With r²SCAN, we obtain for Ag2GaAl2 (P-3m1) an interband ε2 (3 eV) of 6.8 and an interband ε2 (5 eV) of 2.1.

Calculations on SrNi2Sn (Pmma) with r²SCAN yield an interband ε2 (0.5 eV) of 86, an interband ε2 (0.75 eV) of 52, an interband ε2 (1 eV) of 30, an interband ε2 (1.25 eV) of 23, an interband ε2 (1.5 eV) of 15 and an interband ε2 (2 eV) of 13.

Calculations on TiAuGa2 (Cmcm) with r²SCAN yield an interband ε2 (0.5 eV) of 50, an interband ε2 (0.75 eV) of 43, an interband ε2 (1 eV) of 38, an interband ε2 (1.25 eV) of 37, an interband ε2 (1.5 eV) of 30 and an interband ε2 (2 eV) of 27.

With r²SCAN, we obtain for Co2NbIn (P4/mmm) an interband ε2 (3 eV) of 20 and an interband ε2 (5 eV) of 11.

With r²SCAN, we obtain for AgBiVO5 (C2/c) an interband ε2 (0.5 eV) of 4.5, an interband ε2 (0.75 eV) of 2.5, an interband ε2 (1 eV) of 2.8, an interband ε2 (1.25 eV) of 1.4, an interband ε2 (1.5 eV) of 1.3 and an interband ε2 (2 eV) of 0.94.

Calculations on SrAu2Zn5 (Immm) with r²SCAN yield an interband ε2 (0.5 eV) of 76, an interband ε2 (0.75 eV) of 52, an interband ε2 (1 eV) of 42, an interband ε2 (1.25 eV) of 30, an interband ε2 (1.5 eV) of 24 and an interband ε2 (2 eV) of 18.

Calculations on SmPdSn (Pnma) with r²SCAN yield an interband ε2 (3 eV) of 10 and an interband ε2 (5 eV) of 7.8.

Calculations on Ti2Ta2Mo3 (C2/m) with r²SCAN yield an interband ε2 (0.5 eV) of 116, an interband ε2 (0.75 eV) of 68, an interband ε2 (1 eV) of 49, an interband ε2 (1.25 eV) of 41, an interband ε2 (1.5 eV) of 31 and an interband ε2 (2 eV) of 23.